| Crystal | Space group | System | Functional | Electron affinity [eV] |
|---|---|---|---|---|
| hexagonal Ca₂Cu₂PAs(11-20) | P-6m2 | 6.1-Å-thick slab | hybrid DFT (HSE06) | 3.40 |
| tetragonal calcium silicon nitride(110) | I-42d | 5.5-Å-thick slab | r2SCAN+D3(BJ)-ATM | 1.60 |